Computed values

oxidation of the Ga–As bond in the GaAs cluster model Ga(OH)$_{2}$(H$_{2}$O)-AsH$_{2}$ by H$_{2}$O$_{2}$ in aqueous solution, 1 further explicit water, etchant at 1 mol/L, multistep oxidation / ωB97M-V/C-PCM//B3LYP-D4 (remark: this method missed its lab check; includes the metal's uptake of water; the metal may hold too few waters) / reactant-complex free energy at 25 °C, referenced to the free reactants: 0.8 kJ mol⁻¹ / Gibbs energy of the intermediate relative to the separated reactants (with the bond whole and no new group other than water on the metal after the oxidant has split, 25 °C): -254.9 kJ/mol / G(product complex) − G(separated reactants) at 25 °C: -302.7 kJ mol⁻¹
cubic indium(III) oxide, Ni-for-In substitution (NiIn), indium site having 6 oxygen neighbours, mean distance 2.18 Å, excess of spin-up over spin-down worth 1 μB at charge 0 and 2 μB at charge -1 / DD-r²SCAN / ΔQ (0/-1): 2.28 amu^½ Å / peak atomic displacement for the 0/-1 charge-state pair: 0.20 Å
β-silicon nitride (P6$_{3}$/m), vacancy–Si defect pair (VN–SiN), charge -1, spin 1/2, on the N site with 3 Si at a mean 1.74 Å and the N site with 3 Si at a mean 1.74 Å, about C1 symmetry, nucleus: N with 3 Si at 1.73 to 1.74 Å, 6.03 Å from the atom with the most spin / HSE (remark: this charge is never the stable one) / ¹⁴N isotropic hyperfine coupling constant: 7.54 MHz / axial part b of the ¹⁴N hyperfine interaction (A∥ = a$_{iso}$ + 2b): 0.76 MHz / ¹⁴N quadrupole coupling constant e²qQ/h: -2.53 MHz / electric field gradient asymmetry parameter: 0.03 / spin density integrated over the atom's Voronoi cell: 0.016 electrons / PAW-sphere s spin population of the atom: 0.002 electrons
bromine-modified NiSi(010) (initially bare, 10.6 adsorbed Br/nm², Pnma indexing with b as the smallest lattice constant), removal of one surface atom as NiBr2(g), in-plane supercell area: 1.13 nm2 / rev-vdW-DF2//r²SCAN+rVV10 (remark: not checked against measurements; a rebuilt layer, which a real surface needn't reach; an upper bound; the starting surface has a lower form) / lowest-energy removal cost among the sites examined, any ligands taken off the surface: 3.99 eV